Calculated properties

compound	system	theory	Si-Cl distance (bond that the reaction breaks) [Å]	Si-Cl Mayer bond order (bond that the reaction breaks)	W-Si distance (bond that the reaction forms) [Å]	W-Si Mayer bond order (bond that the reaction forms)	W-Cl distance (bond that the reaction forms) [Å]	W-Cl Mayer bond order (bond that the reaction forms)
reactant complex of the gas-phase oxidative addition WCp2 + SiH2Cl2 → W(SiH2Cl)Cp2Cl	triplet spin state	ωB97X-D3(BJ)	2.29	0.71	2.54	0.72	3.22	0.25